Computed values

## titanium orthosilicate (Cmmm, #65), Cl_O (next to 1 Si and 2 Ti), 1 in 16
PBEsol results
lattice constant a: 6.510 Å
b: 6.285 Å
cell length c: 2.800 Å
mean dopant–neighbour distance over the 3 closest atoms: 2.228 Å
change in average atomic volume: 4.747 %

## aluminium diboride (P6/mmm, #191), Hg_Al, 1 in 8
PBEsol results
lattice constant a: 3.033 Å
cell length c: 3.360 Å
mean dopant–neighbour distance over the 12 closest atoms: 2.516 Å
change in average atomic volume: 5.327 %

## C6 Pb1 Si5 (P3m1, #156), Ga_Si (site 1 of 5), 1 in 15
PBEsol results
lattice constant a: 3.183 Å
cell length c: 15.88 Å
change in average atomic volume: 0.798 %

## lithium magnesium nitride, thin film exposing the (101) face, about 12 Å thick
PBEsol results
lattice constant a: 3.488 Å
b: 6.163 Å
mean nearest-neighbour (NN) spacing: 2.086 Å
thickness d from the bottommost to the topmost atom: 10.07 Å

## Ni1 Rb2 Te2 (C2/m, #12), P_Te, 1 in 14
PBE results
lattice constant a: 9.027 Å
b: 10.87 Å
cell length c: 3.901 Å
mean dopant–neighbour distance over the 2 closest atoms: 2.220 Å
change in average atomic volume: -1.037 %

## Cu2GaAlO4 (P-3m1), Si substituting for Ga, 1 in 4
PBEsol results
lattice constant a: 2.889 Å
cell length c: 11.45 Å
mean dopant–neighbour distance over the 6 closest atoms: 1.824 Å
change in average atomic volume: -0.805 %

## Ga6N5P (Cm), C substituting for N (site 2 of 5), 20% C
r2SCAN results
lattice constant a: 17.61 Å
b: 3.175 Å
cell length c: 5.476 Å
mean dopant–neighbour distance over the 4 closest atoms: 1.970 Å
change in average atomic volume: 0.959 %

## AlP (I-4m2), Pb substituting for Al, under -0.8% of biaxial strain in the (001) plane, 12.5% Pb
PBE results
lattice constant a: 3.866 Å
cell length c: 5.726 Å
mean dopant–neighbour distance over the 4 closest atoms: 2.623 Å
change in average atomic volume: 3.269 %

## tantalum mononitride (P6_3/mmc, #194)
PBE results
lattice constant a: 2.934 Å
cell length c: 11.71 Å

## Al1 C4 Si1 Ta6 (P-6m2, #187)
PBE results
lattice constant a: 3.122 Å
cell length c: 18.73 Å

## Ga1 In4 P5 (Imm2, #44)
PBEsol results
lattice constant a: 4.089 Å
b: 20.48 Å
cell length c: 5.792 Å
theoretical density: 4.682 g/cm³
mean nearest-neighbour (NN) spacing: 2.470 Å
average nearest-neighbor distance around P (CN = 4): 2.509 Å

## CoNiSi4 (R-3m)
r2SCAN results
lattice constant a: 3.770 Å
cell length c: 18.48 Å